Calculated properties

- Sc<sub>3</sub>RuAl<sub>3</sub>Ge<sub>2</sub> (P-62m): DFT (r2SCAN) average Bader volume per Sc atom 11.5 Å3, average Bader volume per Ru atom 34.8 Å3, average Bader volume per Al atom 9.5 Å3, average Bader volume per Ge atom 29.5 Å3
- Sc<sub>6</sub>As<sub>2</sub>Te<sub>3</sub>Se (C2/m): DFT (r2SCAN) average Bader volume per Sc atom 11.9 Å3, average Bader volume per As atom 31.2 Å3, average Bader volume per Te atom 37.1 Å3, average Bader volume per Se atom 30.2 Å3
- Pt<sub>2</sub>TiAl (I4/mmm): DFT (r2SCAN) average Bader volume per Pt atom 22.5 Å3, average Bader volume per Ti atom 9.1 Å3, average Bader volume per Al atom 6.3 Å3
- Li<sub>2</sub>RhGe<sub>2</sub> (R-3m): DFT (r2SCAN) average Bader volume per Li atom 3.3 Å3, average Bader volume per Rh atom 21.6 Å3, average Bader volume per Ge atom 20.1 Å3
- LaRh5SnP2 (P4/mmm): DFT (r2SCAN) average Bader volume per La atom 22.0 Å3, average Bader volume per Rh atom 19.3 Å3, average Bader volume per Sn atom 16.8 Å3, average Bader volume per P atom 15.0 Å3
- Ni<sub>2</sub>(O<sub>3</sub>)(SO<sub>4</sub>) (Pmn2<sub>1</sub>): r2SCAN+U average Bader volume per Ni atom 9.7 Å3, average Bader volume per S atom 3.3 Å3, average Bader volume per O atom 11.5 Å3
- Nd<sub>3</sub>S<sub>2</sub>Cl<sub>5</sub> (P2<sub>1</sub>/c): r2SCAN+rVV10 average Bader volume per Nd atom 18.4 Å3, average Bader volume per S atom 27.4 Å3, average Bader volume per Cl atom 28.0 Å3
- Ba3MgPa2O9 (P-3m1): DFT (r2SCAN) average Bader volume per Ba atom 23.9 Å3, average Bader volume per Mg atom 4.8 Å3, average Bader volume per Pa atom 15.0 Å3, average Bader volume per O atom 14.9 Å3
- CrAgAl2 (P4/mmm): DFT (r2SCAN) average Bader volume per Cr atom 15.6 Å3, average Bader volume per Ag atom 20.5 Å3, average Bader volume per Al atom 12.1 Å3
- BaAu<sub>2</sub>SnSe<sub>3</sub>S (P1): r2SCAN+rVV10 average Bader volume per Ba atom 28.8 Å3, average Bader volume per Au atom 27.3 Å3, average Bader volume per Sn atom 19.5 Å3, average Bader volume per Se atom 31.2 Å3, average Bader volume per S atom 28.3 Å3
- Sr<sub>4</sub>Pt<sub>3</sub>Ge (Pmm2): DFT (r2SCAN) average Bader volume per Sr atom 20.7 Å3, average Bader volume per Pt atom 35.7 Å3, average Bader volume per Ge atom 31.6 Å3
- Rb2Pt(OH)6 (R-3): DFT (r2SCAN) average Bader volume per Rb atom 23.7 Å3, average Bader volume per Pt atom 12.7 Å3, average Bader volume per O atom 15.2 Å3, average Bader volume per H atom 2.2 Å3
- AlCmO<sub>3</sub> (R-3c): DFT (r2SCAN) average Bader volume per Al atom 3.1 Å3, average Bader volume of Cm 15.6 Å3, average Bader volume per O atom 11.4 Å3
- Sc<sub>8</sub>PdAu<sub>2</sub> (C2/m): DFT (r2SCAN) average Bader volume per Sc atom 14.3 Å3, average Bader volume per Pd atom 41.7 Å3, average Bader volume per Au atom 40.1 Å3
- Ca<sub>2</sub>GaAl (P4/mmm): DFT (r2SCAN) average Bader volume per Ca atom 14.9 Å3, average Bader volume per Ga atom 34.1 Å3, average Bader volume per Al atom 35.8 Å3
- YZn5 (P6/mmm): DFT (r2SCAN) average Bader volume per Y atom 16.6 Å3, average Bader volume per Zn atom 16.5 Å3
- Zr<sub>3</sub>Pd<sub>2</sub>CuAl<sub>3</sub> (P-62m): DFT (r2SCAN) average Bader volume per Zr atom 14.6 Å3, average Bader volume per Pd atom 25.6 Å3, average Bader volume per Cu atom 23.7 Å3, average Bader volume per Al atom 12.4 Å3
- Ca<sub>6</sub>Mg<sub>23</sub> (Fm-3m): DFT (r2SCAN) average Bader volume per Ca atom 19.3 Å3, average Bader volume per Mg atom 28.4 Å3
- Bi<sub>2</sub>Pd<sub>3</sub>RhO<sub>8</sub> (P-1): DFT (r2SCAN) average Bader volume per Bi atom 18.0 Å3, average Bader volume per Pd atom 14.3 Å3, average Bader volume per Rh atom 11.3 Å3, average Bader volume per O atom 10.9 Å3
- panichiite (ammonium hexachlorostannate): r2SCAN+rVV10 average Bader volume per N atom 15.9 Å3, average Bader volume per H atom 3.0 Å3, average Bader volume per Sn atom 12.1 Å3, average Bader volume per Cl atom 31.0 Å3
- Ti3CuGa2 (P4/mmm): DFT (r2SCAN) average Bader volume per Ti atom 11.6 Å3, average Bader volume per Cu atom 17.3 Å3, average Bader volume per Ga atom 19.0 Å3
- ScSnTe (P4/nmm): r2SCAN+rVV10 average Bader volume per Sc atom 12.3 Å3, average Bader volume per Sn atom 27.5 Å3, average Bader volume per Te atom 34.9 Å3
- KLuSe<sub>2</sub> (R-3m): r2SCAN+rVV10 average Bader volume per K atom 20.9 Å3, average Bader volume per Lu atom 14.6 Å3, average Bader volume per Se atom 36.9 Å3
- Sr5Ca2Mg (Pbam): DFT (r2SCAN) average Bader volume per Sr atom 35.2 Å3, average Bader volume per Ca atom 68.1 Å3, average Bader volume per Mg atom 74.6 Å3